Computed values

formula; symmetry; system; functional; result
TiSiGe; No. 43; +3% [100] uniaxial strain; MACE-MPA-0 (machine-learned potential); "strain-induced change in total energy 8.560 meV/atom; tension-positive uniaxial stress 5.797 GPa"
SnBi2ZrO6; No. 146; applied [0001]–[1-100] shear of +4.5%; HSE06 hybrid DFT; "computed minimum direct band gap 3.022 eV; strain-induced change in total energy -0.438 meV/atom; shear stress τ 0.200 GPa"
SnHf2SSe5; Cm; -; r²SCAN+D3(BJ); "ρ 6.590 g/cm3; mean nearest-neighbour distance 2.613 Å; lattice constant a 14.12 Å; b lattice parameter 3.741 Å; unit-cell parameter c 8.925 Å; β (conventional cell) 105.2 degrees"
Ru2V2CN3; No. 65; -; r2SCAN meta-GGA; formation energy from the elements -0.11 eV/atom
Sc4RuCo; No. 123; +0.5% biaxial strain parallel to (001); r2SCAN meta-GGA; total magnetic moment per atom 0.17 μB per atom
ZnInGaSe3Te; No. 1; -1.2% [100] uniaxial strain; PBEsol+D3(BJ); electron band mass 0.13 m_0
Ti; No. 223; -; r2SCAN meta-GGA; total magnetic moment per atom 0.90 μB per atom
Ir2Co3PtAl2; No. 47; -; PET-OMat-S (machine-learned potential); bulk elastic modulus 191 GPa